Computed values

* W single atom on freestanding 1H-MoS2 (monolayer) with a 21.8° tilt grain boundary of 5-7 dislocation cores and Mo-Mo bonds: HSE06+rVV10 on r2SCAN+rVV10 geometries (remark: not checked against measurements; a trap on the path costs more to leave; leaving the opening costs more) energy barrier for passing through the monolayer from the landing site 0.39 eV
* C2H6* dissociation to 2 CH3* on the Si termination of NiSi2(111): harmonic transition-state theory on r2SCAN+rVV10//rev-vdW-DF2 (remark: the same calculation in rev-vdW-DF2 missed its lab check on barriers) log₁₀ of the forward rate constant kf (s⁻¹) at 200 °C -8.6, log₁₀ of the forward rate constant kf (s⁻¹) at 300 °C -4.9, log₁₀ of the forward rate constant kf (s⁻¹) at 400 °C -2.3, log10 of the reverse rate constant in s⁻¹ at 300 °C, per site at unit coverages -15.4, log10 of the fraction of gas-phase collisions with the surface that lead to reaction at 300 °C -17.1
* strontium- and fluorine-doped TiO2 anatase (1 Sr in place of titanium and 2 F in place of oxygen in 16 formula units), lowest-energy arrangement identified, zero stress, space group P-4m2, ideal anatase setting with a ≤ b, monodomain, clamped (constant-strain) response at 0 K: r2SCAN+rVV10 with PBEsol's Born charges and ε∞ (remark: this method missed its lab check) avg. static dielectric constant κ 40.5, zero-frequency relative permittivity along a 48.2, b-axis static dielectric constant 48.2, static dielectric tensor component εcc 25.1
* monoclinic HfO2, La–H defect pair (La_Hf–H_i), charge -1, spin 1/2, about C1 symmetry, nucleus: H with 1 O at 0.98 Å, 1 Hf at 2.37 Å and 1 La at 2.83 Å, part of the defect, 2.37 Å from the atom with the most spin: HSE06 hybrid DFT (remark: this charge is never the stable one) smallest-magnitude principal value of the ¹H hyperfine tensor 3.80 MHz, median-magnitude eigenvalue of A(¹H) 4.90 MHz, ¹H A-tensor principal component of greatest magnitude 11.0 MHz
* α-cristobalite SiO2(101) with 4.9 single silanols per nm², C atom (in C10H11HfO; bonded to H, 2 C and Hf; one of 10 alike) of the adsorbed product of the step O-Hf(C5H5)2Cl* + H2O → O-Hf(C5H5)2(OH)* + HCl (earlier: HfCp2Cl2 binds at O-H and loses Cl as HCl), coverage 0.61 per nm²: PBEsol ΔSCF on r2SCAN+rVV10 geometries (remark: its lab check passed, but had no case like this; the product may have lower forms) EB(C 1s) (adsorbate-free surface E_vac = 0, calibrated to one experimental line) 290.39 eV
* pristine MgO (100) facet, surface Mg atom (bonded to 5 O, and to F of the adsorbate; level with the adsorbate-free surface's top heavy atom; one of 4 alike) beside intact adsorbed SiF4, surface coverage 0.71 nm⁻²: HSE06 ΔSCF on r2SCAN+rVV10 geometries (remark: its lab check passed, but had no case like this; its calibration, in a metal, may not carry over) EB(Mg 2p3/2) (adsorbate-free surface E_vac = 0, calibrated to one experimental line) 54.15 eV
* Be-doped tetragonal (P42/nmc) Hf0.5Zr0.5O2 with Be on 3.12% of cation sites and compensating vacancies on 1.56% of O sites, in-plane lattice fixed to the polar phase's (001) plane at 0% biaxial strain, most stable orientation of this phase, one Zr16Hf15BeO63 special quasirandom structure: r2SCAN+rVV10 (remark: the tetragonal cell is distorted, and is tetragonal only on average) V per cation 33.46 Å^3, average in-plane stress (positive = tensile, negative = compressive) 0.4 GPa
* one manganese atom on an unsupported, defect-free monolayer of 1T-ZrS2, adsorption site, 48-atom periodic sheet: HSE06+rVV10 on r2SCAN+rVV10 geometries energy of the highest occupied state referenced to the atom-side vacuum level -5.31 eV, bottom empty electronic level, measured from the vacuum level on the side where the atom sits -4.78 eV
* AlN(0001) slab with a mixed top termination of 75% Al–NH2 and 25% Al–NH3, O atom (bonded to Mo; accepting an H bond from N; one of 2 alike) of intact adsorbed MoO2Cl2, surface coverage 1.00 nm⁻²: PBEsol ΔSCF on r2SCAN+rVV10 geometries (remark: its lab check passed, but had no case like this; the slab has an unscreened polarization field; the slab's own field lowers the top's lines by roughly 0.55 eV against the substrate's; less sure, as electrons probably drifted into a level that the hole pulls down) EB(O 1s) (adsorbate-free surface E_vac = 0, calibrated to one experimental line) 535.27 eV
* CHCOH on Ir(211): detailed balance with unit sticking on RPBE//rev-vdW-DF2 (remark: the same calculation in rev-vdW-DF2 missed its lab check on binding energies) log₁₀ of the desorption rate coefficient in s⁻¹ at 200 °C -13.3, log₁₀ of the desorption rate coefficient in s⁻¹ at 300 °C -7.7, log₁₀ of the desorption rate coefficient in s⁻¹ at 400 °C -3.9
* ferroelectric LiNbO3 (R3c), C on O's site: r2SCAN meta-GGA Q_Bader(C), q = +4 1.24 e, Q_Bader(C), q = -2 -1.46 e
* SiF2(O2CH) + F⁺ + 2e⁻ channel in the electron ionization of gas-phase SiF3(O2CH): r2SCAN-D4//ωB97X-D3(BJ) (remark: not checked against measurements) thermochemical threshold at 0 K 24.19 eV
* dissociation of adsorbed Ru(C2H5) into adsorbed Ru(C2H4) and H on Ru(10-11): optB88-vdW//rev-vdW-DF2 (remark: this method puts whole depositions too far uphill) energy change of the surface reaction, each species adsorbed on its own -0.24 eV
* amorphous mixed oxide of indium, gallium and zinc in the atomic proportions 1:3:6, Ga atom (neighbours O at 1.83, 1.87, 1.91 and 1.97 Å; nearest metal Zn at 3.14 Å; 4.42 Å from the defect) at an O vacancy (charge +1; the missing O was bonded to 2 Ga and 1 Zn; nearest metals Ga at 1.7 Å, Ga at 1.7 Å, Zn at 2.0 Å, Zn at 3.1 Å and Zn at 3.5 Å): HSE06 on r2SCAN geometries (remark: not checked against measurements; a learned potential made the glass; this method's Ga and In couplings were 30 to 70% too small in two measured radicals; the isotropic part lacks core polarization; this form is never the stable one in HSE06) ⁶⁹Ga isotropic hyperfine coupling constant 146 MHz, principal ⁶⁹Ga hyperfine coupling constant of smallest magnitude 140 MHz, ⁶⁹Ga HFC tensor principal value of intermediate magnitude 141 MHz, principal ⁶⁹Ga hyperfine coupling constant of largest magnitude 155 MHz
* gaseous Ni(C2H4), name: (ethylene)nickel: binary-encounter-Bethe (BEB) theory on Hartree-Fock orbitals with an ωB97M-V threshold (remark: not checked against measurements; its ionization threshold is unsure; Hartree-Fock's electronic state may differ from DFT's) total ionisation cross section σ_ion for 50 eV electrons 8.03 Å², total ionisation cross section σ_ion for 70 eV electrons 8.80 Å², total ionisation cross section σ_ion for 100 eV electrons 8.99 Å², total ionisation cross section σ_ion for 200 eV electrons 7.93 Å², total ionisation cross section σ_ion for 500 eV electrons 5.21 Å², total ionisation cross section σ_ion for 1000 eV electrons 3.33 Å²
* Zr dopant on the Hf site at the 180° (010) domain wall in orthorhombic Pca2_1 HfO2, with the tetragonal pattern kept and the polar layers in register, at +1% biaxial strain across the polar axis, charge 0, defect at (0, 0, 0) of the non-polar parent's cell, one defect per 53 Å² of wall: r2SCAN on r2SCAN+rVV10 geometries (remark: not checked against measurements) defect–domain-wall binding energy (positive = attractive) 0.023 eV, absolute domain-to-domain energy difference of the defect 0.001 eV
* β-Si3N4(0001) with surface group densities of 6.0 nm⁻² for NH2 and 6.0 nm⁻² for NH, etch step (*N)2(*NH)Si(CH3) + HF(g) → (*N)2SiF(CH3)···*NH2 (HF adding across the Si-N back bond (to *NH)), simulation box with 1.50 nm² in-plane area: rev-vdW-DF2//r2SCAN+rVV10 (remark: r2SCAN+rVV10 missed its lab check on barriers; a higher saddle may lie on the way) activation barrier relative to the adsorbed reactants 1.38 eV, ETS (relative to separated reactants) 0.65 eV, backward barrier 0.15 eV
* Be-doped rock-salt MgO (1 Be replacing Mg in 16 formula units), (001) film at +1% biaxial strain, space group Cm, pseudocubic axes a ≤ b, single domain at 0 K and fixed strain: r2SCAN+rVV10 with PBEsol's Born charges and ε∞ (remark: not checked against measurements; r2SCAN+rVV10 misses the rise in permittivity seen in real (Be,Mg)O films) through-thickness large-signal dielectric constant κ for a ±1 MV/cm field swing 9.13, out-of-plane ΔP at 1 MV/cm 0.72 μC/cm², volumetric energy storage density (ESD) at 1 MV/cm applied across the film thickness 0.36 J/cm³
* OH-terminated amorphous Ta2O5 (4.7 OH nm⁻²), reaction [C6H6N]* + MoO2Cl2 → Cl* + [C6H6N]MoO2Cl at a full inhibitor layer of aniline (bound by aniline + OH* → C6H6N* + H2O; 3.9 per nm²), less one molecule per cell,, 1.27 nm² of surface per supercell: optB88-vdW//r2SCAN+rVV10 (remark: not checked against measurements; one patch of a glass that a learned potential made; the slab has a lower form) apparent activation energy relative to the separated reactants -0.12 eV, activation energy from the adsorbed state 0.58 eV, reaction energy between isolated reactants and isolated products 0.39 eV
* amorphous Al2O3 with 7.2 OH per nm², Mo(CO)6 adsorbed on a full inhibitor layer of HCOOH (bound by HCOOH + OH* → CHO2* + H2O; 4.5 per nm²), less one molecule per cell,, 1.11 nm² cell: rev-vdW-DF2//r2SCAN+rVV10 (remark: not checked against measurements; one patch of a glass that a learned potential made; the slab has a lower form) ΔE_ads for the molecularly adsorbed state (negative = stable) -0.48 eV
* isolated neutral As–Os atom pair, lowest-lying state found, measured from the free-atom dissociation limit: scalar-relativistic LDA (remark: not checked against measurements) potential energy of interaction with the atoms 0.8 Å apart 499.7 eV, potential energy of interaction with the atoms 0.9 Å apart 304.0 eV
* isolated neutral Ga–Cs atom pair, lowest-lying state found, measured from the free-atom dissociation limit: scalar-relativistic PBE0 (remark: not checked against measurements) potential energy of interaction with the atoms 1.3 Å apart 58.88 eV, potential energy of interaction with the atoms 1.4 Å apart 41.04 eV, potential energy of interaction with the atoms 1.5 Å apart 28.75 eV, potential energy of interaction with the atoms 1.6 Å apart 20.21 eV, potential energy of interaction with the atoms 1.8 Å apart 10.05 eV, potential energy of interaction with the atoms 2 Å apart 4.924 eV
* (Zn, Zr)-codoped w-AlN with Zn on 4.17% and Zr on 4.17% of cation sites, stress-free, Al44Zn2Zr2N48 SQS supercell, one configuration: r2SCAN+rVV10 mean Born effective charge of Al, ⊥ c 2.56 e, mean Z*∥(Al), parallel to c 2.72 e, mean Born effective charge of Zn, ⊥ c 1.77 e, mean Z*∥(Zn), parallel to c 1.86 e, mean Born effective charge of Zr, ⊥ c 3.68 e, mean Z*∥(Zr), parallel to c 4.22 e
* Ruddlesden-Popper form of Ca3Zr2O7, (001) film at 0% biaxial strain, space group Cmc21, the ideal Ruddlesden-Popper cell's axes a ≤ b, single domain at 0 K and fixed strain: DFT-LDA (remark: not checked against measurements) avg. static dielectric constant κ 25.3, static dielectric constant perpendicular to the film 23.5, zero-frequency relative permittivity along a 26.2, b-axis static dielectric constant 26.2, static dielectric tensor component εcc 23.5
* wurtzite AlN alloyed with La at 8.33% of cation sites, where La-containing and La-free basal cation planes alternate, variable-cell relaxation to zero stress, Al44La4N48 supercell: DFT-LDA (remark: not checked against measurements) cell length a 3.156 Å, c-axis length 5.057 Å
* Y3In5 (Cmcm), DFT-r2SCAN optimised structure, b0 < a0 < c0: PBEsol + Boltzmann transport with a constant mean free path (remark: the same calculation in r2SCAN missed its lab check; the mean Hall coefficient's sign depends on the scattering that is assumed) ordinary low-field Hall coefficient RH for B ∥ a at 295 K (negative for electrons) 1.26 ×10⁻¹⁰ m³/C, ordinary low-field Hall coefficient RH for B ∥ b at 295 K (negative for electrons) -0.720 ×10⁻¹⁰ m³/C, ordinary Hall coefficient R0 in the low-field limit (T = 295 K, H ∥ c, negative for electrons) 1.24 ×10⁻¹⁰ m³/C, direction-averaged initial slope dρ_H/dB of the ordinary Hall resistivity at 295 K (negative if electron-like) 0.596 ×10⁻¹⁰ m³/C
* one scandium atom on a free-standing, defect-free graphene sheet, at its adsorption site: r2SCAN+rVV10 (remark: the spin state depends on the k-mesh) local magnetic moment on the Sc atom from Hirshfeld partitioning 1.60 μB, total magnetic moment 3 μB
* the gas-phase reaction Ta(O)Me3 → Ta(O)Me2 + Me: ωB97M(2)//PBE0-D3(BJ) reaction enthalpy for bond cleavage at 298 K 342.2 kJ/mol
* S substituting for Ti at the (113) twin boundary in C54 TiSi2, 1.4 solute atoms per nm², with a the shortest axis and c the longest: RPBE (remark: not checked against measurements) E_seg (best site, relative to the matching site in bulk TiSi2, negative if bound) -2.07 eV
* bcc Mo Σ33 (33.6°) asymmetric grain boundary (-2 -13 5)/(-3 -3 2) with an O interstitial, number 2 of 90 candidate sites, most stable first, ranked by a machine-learned force field, solute areal density 0.72 nm⁻²: DFT (PBEsol) (remark: not checked against measurements) segregation energy relative to the most stable bulk Mo site (negative = bound) -2.56 eV
* the gas-phase dissociation MoO2Cl(NEtMe)⁺ → MoO2Cl + NEtMe⁺ (rearranged): ωB97M-V//ωB97X-D3(BJ) (remark: not checked against measurements; the ion is at best metastable) ΔE_diss(0 K) -0.19 eV
* wurtzite Zn0.67Mg0.33O with Al on 4.17% of the cation sites and compensating vacancies on 2.08% of the cation sites, stress-free, one quasi-random Zn29Mg16Al2O48 cell: DFT (PBEsol) (remark: the same calculation in HSE06 missed its lab check) theoretical bandgap (counting any defect levels) 1.1 eV